Calculated properties

With r2SCAN+rVV10, we obtain for a Cl atom (bonded to 2 Ga of the surface) of reacted MoO2Cl2 (split into ClMoO2 (on Ga and O) and Cl (on Ga)) on clean β-Ga2O3(010) surface (surface coverage 0.73 nm⁻²) (remark: the surface is metastable, as it has a lower form; other products may be lower) a shortest adsorbate–surface Cl–Ga distance of 2.29 Å, a longest Cl–Ga bond length to the surface of 2.41 Å and a height along the surface normal, measured from the adsorbate-free slab's topmost heavy atom of 1.6 Å.